Relaxed structures from a DFT study of Sn at the Σ7 (321)[-111] symmetric tilt grain boundary in fcc Ir

They can include metastable forms and reference structures, such as a clean host or a free molecule. Learned potentials proposed many of the starting structures, and made any amorphous part.

A bicrystal and its third vector (Ir143Sn), relaxed in r2SCAN:
144
Lattice="8.8796 -4.1531 -0.002 2.2199 8.3061 -0.0064 -0.0131 -0.0158 25.2938" pbc="T T T"
Ir 6.043 -2.517 0.541
Ir 3.826 1.637 0.543
Ir 1.607 5.791 0.535
Ir 3.995 -0.88 0.899
Ir 1.776 3.275 0.886
Ir 8.433 3.272 0.889
Ir 1.647 0.377 1.409
Ir 8.305 0.377 1.402
Ir 6.083 4.527 1.4
Ir 8.295 -2.227 1.956
Ir 6.075 1.927 1.958
Ir 3.857 6.081 1.96
Ir 6.109 -0.741 2.477
Ir 3.889 3.412 2.48
Ir 10.549 3.413 2.466
Ir 3.877 0.733 2.981
Ir 1.658 4.883 2.975
Ir 8.318 4.886 2.974
Ir 1.658 2.218 3.473
Ir 8.318 2.219 3.473
Ir 6.099 6.37 3.477
Ir 1.664 -0.447 4.008
Ir 8.328 -0.441 3.992
Ir 6.107 3.712 3.998
Ir 8.321 -3.113 4.51
Ir 6.102 1.037 4.511
Ir 3.883 5.189 4.507
Ir 6.11 -1.635 5.048
Ir 3.892 2.517 5.046
Ir 10.548 2.518 5.032
Ir 8.326 3.994 5.549
Ir 3.888 -0.151 5.564
Ir 1.67 3.994 5.558
Ir 1.657 1.333 6.041
Ir 8.318 1.331 6.029
Ir 6.099 5.482 6.038
Ir 8.333 -1.331 6.575
Ir 6.112 2.826 6.585
Ir 3.895 6.985 6.572
Ir 6.108 0.163 7.071
Ir 3.881 4.318 7.077
Ir 10.541 4.314 7.062
Ir 6.1 -2.519 7.577
Ir 3.873 1.628 7.573
Ir 1.662 5.798 7.561
Ir 3.891 -1.05 8.119
Ir 1.677 3.123 8.122
Ir 8.328 3.115 8.114
Ir 1.666 0.449 8.627
Ir 8.305 0.441 8.607
Ir 6.095 4.595 8.633
Ir 8.338 -2.217 9.132
Ir 6.107 1.933 9.14
Ir 3.904 6.103 9.143
Ir 6.125 -0.739 9.643
Ir 3.894 3.403 9.649
Ir 10.558 3.416 9.642
Ir 3.884 0.734 10.147
Ir 1.622 4.915 10.097
Ir 8.326 4.905 10.144
Ir 1.704 2.237 10.691
Ir 8.335 2.228 10.67
Ir 6.147 6.379 10.657
Ir 1.689 -0.355 11.228
Ir 8.368 -0.392 11.233
Ir 6.168 3.748 11.217
Ir 8.237 -3.217 11.696
Ir 6.035 0.879 11.713
Sn 3.631 4.955 11.921
Ir 6.165 -1.641 12.103
Ir 3.963 2.397 12.128
Ir 10.537 2.577 12.088
Ir 9.466 -1.645 13.202
Ir 7.256 2.498 13.201
Ir 5.068 6.683 13.163
Ir 2.654 0.888 13.627
Ir 9.339 0.887 13.577
Ir 7.112 5.031 13.56
Ir 5.023 -0.401 14.063
Ir 9.43 3.738 14.093
Ir 2.751 3.637 14.187
Ir 7.214 -1.955 14.625
Ir 4.997 2.196 14.63
Ir 2.766 6.343 14.61
Ir 0.523 0.708 15.145
Ir 7.198 0.711 15.136
Ir 4.968 4.874 15.123
Ir 7.192 3.394 15.642
Ir 2.755 -0.775 15.653
Ir 9.406 -0.776 15.657
Ir 9.416 1.904 16.145
Ir 4.973 -2.248 16.151
Ir 2.75 1.874 16.207
Ir 4.976 0.411 16.673
Ir 2.753 4.566 16.679
Ir 9.407 4.567 16.676
Ir 7.185 -1.073 17.178
Ir 4.973 3.088 17.181
Ir 2.756 7.229 17.18
Ir 0.522 1.6 17.726
Ir 7.184 1.606 17.715
Ir 4.962 5.753 17.72
Ir 2.749 0.119 18.237
Ir 9.407 0.129 18.223
Ir 7.185 4.28 18.224
Ir 4.974 -1.365 18.717
Ir 2.758 2.792 18.722
Ir 9.417 2.79 18.71
Ir 7.18 -2.858 19.262
Ir 4.963 1.294 19.26
Ir 2.741 5.448 19.262
Ir 0.532 -0.199 19.746
Ir 7.192 -0.193 19.735
Ir 4.972 3.957 19.746
Ir 9.414 -1.672 20.25
Ir 7.195 2.481 20.246
Ir 4.975 6.628 20.252
Ir 2.747 0.999 20.793
Ir 9.407 1.003 20.785
Ir 7.186 5.154 20.788
Ir 4.974 -0.478 21.301
Ir 2.752 3.676 21.299
Ir 9.413 3.675 21.295
Ir 7.182 -1.971 21.825
Ir 4.961 2.181 21.826
Ir 2.74 6.336 21.828
Ir 0.521 0.696 22.318
Ir 7.179 0.698 22.316
Ir 4.96 4.847 22.321
Ir 2.755 -0.779 22.826
Ir 9.413 -0.776 22.818
Ir 7.193 3.376 22.82
Ir 4.937 -2.262 23.34
Ir 2.717 1.89 23.342
Ir 9.377 1.891 23.332
Ir 4.947 0.34 23.899
Ir 2.727 4.492 23.893
Ir 9.387 4.496 23.89
Ir 7.298 -0.913 24.401
Ir 5.082 3.241 24.407
Ir 2.866 7.399 24.409
Ir 0.467 1.607 24.757
Ir 7.127 1.603 24.757
Ir 4.909 5.758 24.758
